First-principles data

crystal  space group  case  functional  mean transverse strain [%]
trigonal Zr2HfCN2  P3m1, trigonal  -2.4% uniaxial strain along [0001]  DFT-PBEsol  0.618